DFT results

We ran DFT (PBE) on C substituting for N in WC-type NbN [P-6m2] (under -0.5% of biaxial strain in the (0001) plane, 12.5% C) (remark: doubtful) and found that its density of states within about 0.4 eV of the Fermi level is 0.250 states/eV per atom.
We ran SCAN on TaC [Amm2] and found that its density of states within about 0.4 eV of the Fermi level is 0.709 states/eV per atom.
We ran PBEsol+D3(BJ) on a H atom occupying an O lattice site (HO) in alpha-SnO (25% H doping, -0.75% biaxial strain in the (001) plane) and found that its density of states within about 0.4 eV of the Fermi level is 0.307 states/eV per atom.
We ran LAK on Ti5Al2C3 MAX phase and found that its density of states within about 0.4 eV of the Fermi level is 0.311 states/eV per atom.
When a P atom occupying a S lattice site (PS) (next to 3 Sn) in trigonal TiSnS2Te2 [P3m1] (1 out of 8) is calculated with PBE+D3(BJ), the density of states within about 0.4 eV of the Fermi level is 0.457 states/eV per atom.
When orthorhombic VCuO4 [Imma] is calculated with rev-vdW-DF2 (remark: doubtful: the average over energy may be far from the value at the Fermi level itself, and can even change the other way), the density of states within about 0.4 eV of the Fermi level is 0.297 states/eV per atom.
When monoclinic Co2AgPd [P2/m] is calculated with DFT (PBE), the density of states within about 0.4 eV of the Fermi level is 1.157 states/eV per atom, the spin polarisation near the Fermi level is -75.79 % and the largest spin moment on one atom is 1.888 μB.
When a Co atom occupying a vanadium lattice site (Co_V) in C15 ZrV2 [Fd-3m] (1 out of 16) is calculated with r2SCAN meta-GGA, the density of states within about 0.4 eV of the Fermi level is 1.448 states/eV per atom.
When a S atom occupying a N lattice site (SN) in trigonal Ga2NP [P3m1] (11.1% S doping, -2% biaxial strain in the (0001) plane) is calculated with DFT (PBE), the density of states within about 0.4 eV of the Fermi level is 0.085 states/eV per atom.
We ran DFT (PBE) on a neutral C interstitial in FeCoNi [I4mm] (27-atom cell) and found that its density of states within about 0.4 eV of the Fermi level is 1.064 states/eV per atom, its spin polarisation near the Fermi level is -56.09 %, its net spin moment of the cell is 41.19 μB and its largest spin moment on one atom is 2.651 μB.
When rhombohedral CoAl4 [R-3m] is calculated with DFT (PBEsol), the density of states within about 0.4 eV of the Fermi level is 0.533 states/eV per atom, the spin polarisation near the Fermi level is -15.93 % and the largest spin moment on one atom is 0.659 μB.
We ran r2SCAN meta-GGA on Ga substituting for Ge (next to 6 Ge, 2 Ti and 4 W) in WTiGe2 [Pmm2] (12.5% Ga) and found that its density of states within about 0.4 eV of the Fermi level is 0.437 states/eV per atom.